Compound, Symmetry, System, Method, Result, expt.
LaGaSe3, "Imma, No. 74", -, PET-OMAD-S (machine-learned potential), lowest optical phonon at the zone centre (negative if imaginary) -54.06 cm⁻¹, -
FePtNi6, "Fm-3m, No. 225", -, DFT-PBE, lowest optical phonon at the zone centre (negative if imaginary) 104.7 cm⁻¹, -
wurtzite zinc monoselenide, -, "biaxial ε_∥ = -1.2%, (10-10) plane", PBEsol+D3, lowest optical phonon at the zone centre (negative if imaginary) 42.15 cm⁻¹, -
YLuSi2O7, "C2, No. 5", -, MACE-MPA-0 (machine-learned potential), lowest optical phonon at the zone centre (negative if imaginary) 101.2 cm⁻¹, -
Mn2PtNi, "Pmmm, No. 47", -, PET-OMat-S (machine-learned potential), lowest optical phonon at the zone centre (negative if imaginary) 129.0 cm⁻¹, -
ScTlSe2, "R-3m, No. 166", uniaxial strain ε = -3.6% along [0001], DFT-PBEsol, lowest optical phonon at the zone centre (negative if imaginary) 56.15 cm⁻¹, -
YNbO4, Cmmm, -, SevenNet-l3i5 (machine-learned potential), lowest optical phonon at the zone centre (negative if imaginary) -208.3 cm⁻¹, -
Hg3S2Se, "R3, No. 146", -, PET-MAD-S 1.6+D3(BJ) (machine-learned potential), lowest optical phonon at the zone centre (negative if imaginary) 18.45 cm⁻¹, -
elemental selenium (Se), "P3121, No. 152", -, PBEsol+D3, lowest optical phonon at the zone centre (negative if imaginary) 130.9 cm⁻¹, -
3C-aluminium nitride, -, uniaxial strain ε = +1% along [001], DFT-r2SCAN, lowest optical phonon at the zone centre (negative if imaginary) 658.0 cm⁻¹; mean electronic relative permittivity 4.262; long-wavelength refractive index (mean over directions) 2.064; birefringence (extraordinary less ordinary index) -0.001, "unstrained AlN (phase not stated): refractive index 2.2 (visible light); unstrained AlN (zinc blende, F-43m): electronic permittivity 4.2"
Ti2HfCN2, P-3m1, -, DFT-PBE, lowest optical phonon at the zone centre (negative if imaginary) 125.1 cm⁻¹, -
Y2MgSnO6, "P4/mmm, No. 123", -, MACE-MPA-0 (machine-learned potential), lowest optical phonon at the zone centre (negative if imaginary) -207.8 cm⁻¹, -
L10 titanium monoaluminide, -, "biaxial ε_∥ = -2.4%, (100) plane", DFT (LDA), lowest optical phonon at the zone centre (negative if imaginary) 287.5 cm⁻¹, -
ZnAlC, "F-43m, No. 216", -, PBE+D3, lowest optical phonon at the zone centre (negative if imaginary) 162.2 cm⁻¹, -
ordered Zn0.5Hg0.5S0.5Te0.5, "P3m1, No. 156", -, PET-OMat-S (machine-learned potential), lowest optical phonon at the zone centre (negative if imaginary) 27.31 cm⁻¹, -
WZ gallium monoarsenide, -, "biaxial ε_∥ = +2%, (10-10) plane", DFT-PBE, lowest optical phonon at the zone centre (negative if imaginary) 57.58 cm⁻¹, -
ε-dititanium nitride, "P42/mnm, No. 136", uniaxial strain ε = -3% along [100], MACE-MPA-0 (machine-learned potential), lowest optical phonon at the zone centre (negative if imaginary) 99.98 cm⁻¹, -
V2HfCN2, "I4/mmm, No. 139", -, DFT-PBEsol, lowest optical phonon at the zone centre (negative if imaginary) 126.3 cm⁻¹, -
Hg2SnF6, "P-31m, No. 162", -, SevenNet-0 (machine-learned potential), lowest optical phonon at the zone centre (negative if imaginary) -72.76 cm⁻¹, -
zinc-blende ZnO, -, "biaxial ε_∥ = +1.5%, (111) plane", rigid-ion Morse (force field), lowest optical phonon at the zone centre (negative if imaginary) 450.7 cm⁻¹, -
GaAl2PAs2, "P3m1, No. 156", uniaxial strain ε = +1% along [0001], DFT-PBEsol, lowest optical phonon at the zone centre (negative if imaginary) 61.79 cm⁻¹, -
Si2GeN4, "P21/m, No. 11", uniaxial strain ε = -1% along [010], DFT-PBEsol, lowest optical phonon at the zone centre (negative if imaginary) 136.3 cm⁻¹, -
wurtzite cadmium(II) telluride, "P63mc, No. 186", external pressure of 1 GPa, PET-OMat-S+D3(BJ) (machine-learned potential), lowest optical phonon at the zone centre (negative if imaginary) 20.29 cm⁻¹, -
ordered Cd0.5Zn0.5O, "P-4m2, No. 115", sheared by +4.5% between the [110] and [001] axes, PET-OMAD-S (machine-learned potential), lowest optical phonon at the zone centre (negative if imaginary) 92.34 cm⁻¹, -